Task: estimate the DFT-r2SCAN result for MgRh2Ir in Cmmm.
Answer: CIELAB lightness L* 89, CIELAB red-green coordinate a* -2, colour coordinate b* 6 and C*ab 6